Computed values

With DFT-PBE, we obtain for CsCl-type AuMg (+3.6% axial strain in the [001] direction) (remark: doubtful) a strain energy Es of 3.333 meV per atom.
Calculations on Ga5As4Sb (R3m) (-1.2% uniaxial strain along [0001]) with PET-OMat-S (machine-learned potential) yield a strain energy Es of 1.271 meV per atom and a uniaxial stress (tension positive) of -1.323 GPa.
With PET-MAD-S 1.6 (machine-learned potential), we obtain for NbPSe (Immm, orthorhombic) (+3% axial strain in the [010] direction) a strain energy Es of 5.330 meV per atom and a uniaxial stress (tension positive) of 2.569 GPa.
With PBEsol+D3(BJ), we obtain for CdIn2Se4 (I-42m) (+2.4% biaxial strain in the (001) plane) a strain energy Es of 5.046 meV per atom and a mean in-plane stress σ∥ (positive = tensile) of 1.223 GPa.
With DFT-PBE, we obtain for ordered PbSe₀.₁₂₅Te₀.₈₇₅ (C2/m, monoclinic) (+1.6% axial strain along [010] at fixed cross-section) a strain energy Es of 1.859 meV per atom and a uniaxial stress (tension positive) of 1.071 GPa.
Calculations on a 2D sheet of MgZnPI (in-plane uniaxial ε = +3%, ⊥ shortest lattice translation) with DFT (LDA) yield a strain energy Es of 5.521 meV per atom and a uniaxial membrane stress (negative in compression) of 1.740 N/m.
Calculations on clinoenstatite (MgSiO3) (P21/c) (+3.6% uniaxial strain along [100], other dimensions held) with PET-OMat-S (machine-learned potential) yield a strain energy Es of 9.334 meV per atom and a uniaxial stress (tension positive) of 7.535 GPa.
With MACE-MPA-0 (machine-learned potential), we obtain for HfSiS (P4/nmm, tetragonal) (ε_biax = -1% in the (001) plane) a strain energy Es of 3.475 meV per atom and a mean in-plane stress σ∥ (positive = tensile) of -3.401 GPa.
Calculations on ordered GeS₀.₅Se₁.₅ (C2, monoclinic) (ε_biax = +2.4% in the (001) plane) with DFT-PBEsol yield a strain energy Es of 3.327 meV per atom and a mean in-plane stress σ∥ (positive = tensile) of 0.887 GPa.
Calculations on wurtzite MgO (P63mc) (+2% biaxial strain in the (10-10) plane) with PBE+D3(BJ) yield a strain energy Es of 4.323 meV per atom and a mean in-plane stress σ∥ (positive = tensile) of 2.920 GPa.
With PET-OMat-S (machine-learned potential), we obtain for Ru₅Si₃ (Pbam, orthorhombic) (+1.2% axial strain in the [001] direction) a strain energy Es of 1.582 meV per atom and a uniaxial stress (tension positive) of 3.243 GPa.
Calculations on a 2D sheet of MnFeBr₄ (in-plane uniaxial ε = +1%, ⊥ shortest lattice translation) with RPBE (remark: doubtful: it includes the strain energy of another functional's geometry) yield a strain energy Es of -3.377 meV per atom.
Calculations on zinc-blende SiGe (F-43m) (+3.6% biaxial strain in the (110) plane, other dimensions held) with SCAN yield a strain energy Es of 34.27 meV per atom and a mean in-plane stress σ∥ (positive = tensile) of 6.659 GPa.
With DFT-PBEsol, we obtain for ordered W₀.₅Mo₀.₅O₃ (P4cc, tetragonal) (ε_biax = +2% in the (110) plane) a strain energy Es of 6.091 meV per atom and a mean in-plane stress σ∥ (positive = tensile) of 2.872 GPa.
Calculations on MoSiC2 (P3m1) (+2.4% biaxial strain in the (10-10) plane) with PET-OMat-S (machine-learned potential) yield a strain energy Es of 15.27 meV per atom and a mean in-plane stress σ∥ (positive = tensile) of 8.972 GPa.
Calculations on ordered Bi₂PTe₂.₅Se₀.₅ (P3m1, trigonal) (ε_biax = -2% in the (10-10) plane) with optB88-vdW yield a strain energy Es of 5.957 meV per atom and a mean in-plane stress σ∥ (positive = tensile) of -1.555 GPa.
With PET-OMat-S (machine-learned potential), we obtain for Mo₂GaC MAX phase (+1.5% biaxial strain in (0001), no Poisson relaxation) a strain energy Es of 6.820 meV per atom and a mean in-plane stress σ∥ (positive = tensile) of 5.292 GPa.
Calculations on GaAl₂PAs₂ (P3m1, trigonal) (+2% biaxial strain in (0001), no Poisson relaxation) with DFT-PBEsol yield a strain energy Es of 9.758 meV per atom and a mean in-plane stress σ∥ (positive = tensile) of 3.475 GPa.
Calculations on δ-Al₃Ni₂ (+1.6% axial strain along [0001] at fixed cross-section) with SevenNet-l3i5 (machine-learned potential) yield a strain energy Es of 2.900 meV per atom and a uniaxial stress (tension positive) of 4.120 GPa.
Calculations on ordered Mg₀.₅Cd₀.₅Ga₂O₄ (F-43m, cubic) (ε_biax = +2% in the (001) plane) with GFN1-xTB (tight binding) yield a strain energy Es of 2.186 meV per atom and a mean in-plane stress σ∥ (positive = tensile) of 1.488 GPa.
Calculations on CdZn₂O₃ (Cm, monoclinic) (+1.5% [100]/[010] shear strain) with DFT-r2SCAN yield a strain energy Es of 0.236 meV per atom and a σ_shear of 0.407 GPa.
Calculations on a 2D sheet of Bi₂Te₂Se (biaxially strained in plane by +0.75%) with PET-MAD-S 1.6 (machine-learned potential) yield a strain energy Es of 0.728 meV per atom and an average in-plane stress (tensile positive) of 0.471 N/m.
With PET-OMAD-S+D3(BJ) (machine-learned potential), we obtain for wurtzite CuCl (-1.6% axial strain in the [1-100] direction) a strain energy Es of 0.220 meV per atom and a uniaxial stress (tension positive) of -0.262 GPa.
Calculations on TiWO₅ (Pmm2, orthorhombic) (-0.8% axial strain in the [010] direction) with DFT-r2SCAN yield a strain energy Es of 0.680 meV per atom and a uniaxial stress (tension positive) of -1.843 GPa.